Calculated properties

At the HSE level, the point defect Mn_Ga in monoclinic gallium oxide (charge 0, spin 2, on the Ga site with 6 O at a mean 2.00 Å, about C1 symmetry, nucleus: Ga with 4 O at 1.81 to 1.87 Å, 3.35 Å from the atom with the most spin) shows a ⁶⁹Ga quadrupole coupling constant of -17.1 MHz, an asymmetry parameter of the electric-field-gradient (EFG) tensor of 0.77, a Voronoi spin population of the atom of 0.004 electrons, a s contribution to the site's PAW-sphere spin magnetisation of 0.001 electrons, a net p-electron spin within the atom's projector augmented-wave sphere of 0.002 electrons and a d contribution to the site's PAW-sphere spin magnetisation of 0.001 electrons.

At the PBEsol on HSE06 geometries level, the Ge_Ga-V_Ga associate in gallium nitride (GaN) (charge 0, spin 1, about C1 symmetry, nucleus: Ga with 4 N at 1.92 to 1.95 Å, 1.93 Å from the atom with the most spin) shows a ⁶⁹Ga quadrupole coupling constant of -11.0 MHz and a Voronoi spin population of the atom of 0.001 electrons.

At the HSE level, the point defect Hg_Ga in IGZO (InGaZnO4) in P2/m, #10 (Ga and Zn ordered in rows, charge 0, spin 1/2, about Cs symmetry, nucleus: Ga with 5 O at 1.90 to 2.02 Å, 1.93 Å from the atom with the most spin) shows a ⁶⁹Ga quadrupole coupling constant of 16.9 MHz, an asymmetry parameter of the electric-field-gradient (EFG) tensor of 0.11, a Voronoi spin population of the atom of -0.004 electrons, a s contribution to the site's PAW-sphere spin magnetisation of -0.002 electrons and a net p-electron spin within the atom's projector augmented-wave sphere of -0.003 electrons.